First-principles data

- reaction Al(CH3)(Cp)* → Al(Cp)* + CH3* on Al/Cu-terminated θ-CuAl2(101): rev-vdW-DF2 Al-C distance in the transition state (breaking bond) 2.12 Å, magnitude of the transition state's imaginary frequency (rigid slab) 46 cm-1, net Bader charge on the adsorbate in the transition state 0.23 e, zero-point correction to the forward barrier -0.01 eV